Simulation summary

When monoclinic La2Co2O5 in C2/c, No. 15 is calculated with PBEsol, the density of states within about 0.4 eV of the Fermi energy is 0.632 states/eV per atom, the electron spin polarization in an energy window around E_F is -74.38 % and the highest spin magnetic moment among all atomic sites is 1.825 Bohr magnetons.
We ran PBEsol on N on the C site in cubic Mn23C6 in Fm-3m, No. 225 (1/6 substitution) (remark: doubtful) and found that its density of states within about 0.4 eV of the Fermi energy is 1.103 states/eV per atom, its electron spin polarization in an energy window around E_F is 5.29 %, its net spin magnetic moment per cell is 11.17 Bohr magnetons and its highest spin magnetic moment among all atomic sites is 1.876 Bohr magnetons.
When Cl on the Te site in trigonal Hf6FeTe2 in P31m, No. 157 (1/6 substitution) is calculated with r2SCAN, the density of states within about 0.4 eV of the Fermi energy is 0.676 states/eV per atom.
When a neutral La vacancy (next to 6 Pt and 12 Zn) in orthorhombic La2Pt5Zn5 in Pmmm, No. 47 (24-atom supercell) is calculated with r2SCAN+SOC, the density of states within about 0.4 eV of the Fermi energy is 0.407 states/eV per atom.
When orthorhombic Yb5Ag3 in Fmmm, No. 69 is calculated with HSE06, the density of states within about 0.4 eV of the Fermi energy is 0.520 states/eV per atom.
When vanadium on the Nb site (site 3 of 3) in orthorhombic Ta7Nb5 in Cmmm, No. 65 (1/10 substitution) is calculated with HSE06, the density of states within about 0.4 eV of the Fermi energy is 1.129 states/eV per atom.
When MgPt2Al in I4/mmm is calculated with HSE06, the density of states within about 0.4 eV of the Fermi energy is 0.223 states/eV per atom.
We ran vdW-DF-cx on orthorhombic IrWO5 in Amm2, No. 38 and found that its density of states within about 0.4 eV of the Fermi energy is 0.281 states/eV per atom.
We ran r2SCAN on Ba2Sr3InGa5 in P-6m2 and found that its density of states within about 0.4 eV of the Fermi energy is 0.551 states/eV per atom.
We ran HSEsol on a neutral B vacancy in tetragonal Co8NiB2Si4 in I-42m, No. 121 (30-atom supercell) and found that its density of states within about 0.4 eV of the Fermi energy is 0.423 states/eV per atom.
We ran LDA on a neutral V-on-Ti antisite in TiV3 in Fm-3m (32-atom cell) and found that its density of states within about 0.4 eV of the Fermi energy is 1.804 states/eV per atom.
When a neutral Mo vacancy (site 2 of 4) in W5Mo7 in P2/m (24-atom cell) is calculated with SCAN+rVV10, the density of states within about 0.4 eV of the Fermi energy is 0.534 states/eV per atom.
When a neutral Y self-interstitial in hexagonal La3Y2Sn3 in P63/mcm, No. 193 (32-atom supercell) is calculated with r2SCAN, the density of states within about 0.4 eV of the Fermi energy is 0.869 states/eV per atom.
We ran PBEsol on Li on the Pd site (site 3 of 6) in trigonal CoPd in P3m1, No. 156 (16.7% Li-doped) and found that its density of states within about 0.4 eV of the Fermi energy is 0.950 states/eV per atom, its electron spin polarization in an energy window around E_F is -53.23 %, its net spin magnetic moment per cell is 11.57 Bohr magnetons and its highest spin magnetic moment among all atomic sites is 1.855 Bohr magnetons.
When Bi on the As site in rhombohedral Co3AsO8 in R-3m, No. 166 (1/4 substitution) is calculated with WC, the density of states within about 0.4 eV of the Fermi energy is 0.719 states/eV per atom, the electron spin polarization in an energy window around E_F is -52.47 %, the net spin magnetic moment per cell is 7.426 Bohr magnetons and the highest spin magnetic moment among all atomic sites is 0.479 Bohr magnetons.
We ran r2SCAN+SOC on Ta substituting for Nb (site 3 of 6) in HfNb6MoN8 in Pmm2 (1 in 12) and found that its density of states within about 0.4 eV of the Fermi energy is 0.236 states/eV per atom.
When Zr substituting for Ti in Hf3TiC4 in C2/m (1 in 6) is calculated with PBEsol, the density of states within about 0.4 eV of the Fermi energy is 0.156 states/eV per atom.
When monoclinic CsPdTe in C2/m, No. 12 is calculated with r2SCAN+SOC, the density of states within about 0.4 eV of the Fermi energy is 0.404 states/eV per atom.
When Sb substituting for Si (site 2 of 2) in Pd2Si in P31m (1 in 9) is calculated with optB86b-vdW, the density of states within about 0.4 eV of the Fermi energy is 0.195 states/eV per atom.
When Se on the B site in trigonal NbB2 in P-3m1, No. 164 (1/36 substitution) is calculated with PBEsol, the density of states within about 0.4 eV of the Fermi energy is 0.391 states/eV per atom.
When a two-dimensional crystal of SnTiNb2S8 is calculated with HSE06, the density of states within about 0.4 eV of the Fermi energy is 0.281 states/eV per atom.
When Ir substituting for Ga in V2GaC in P63/mmc (12.5% Ir) is calculated with LDA, the density of states within about 0.4 eV of the Fermi energy is 0.535 states/eV per atom.
We ran HSE12s on rhombohedral Ti2AlN in R3m, No. 160 and found that its density of states within about 0.4 eV of the Fermi energy is 0.348 states/eV per atom.
We ran r2SCAN+rVV10 on P on the As site (site 2 of 3) in tetragonal Sr2MgCu3As4 in P-4m2, No. 115 (1/16 substitution) and found that its density of states within about 0.4 eV of the Fermi energy is 0.152 states/eV per atom.